DFT results

We ran rVV10 on C6H2Cl2Te4 (space group P21/c) and found that its average distance from the Te site to its first coordination shell is 1.936 Å.
We ran MACE-MPA-0 (machine-learned potential) on NbZr2SiC4 (space group P3m1) and found that its formation energy from the elements is 0.0 eV/atom.
We ran WC on Re3Pt (space group Pm-3m) and found that its D(E) averaged from about 0.2 eV below to about 0.2 eV above EF is 0.870 states/eV per atom and its Fermi-surface average of vF is 4.756 10⁵ m/s.
We ran LDA on Co5Ni (space group Cmmm) and found that its D(E) averaged from about 0.2 eV below to about 0.2 eV above EF is 1.202 states/eV per atom, its spin polarization near EF is -71.95 % and its max. atomic spin moment ms is 1.602 Bohr magnetons.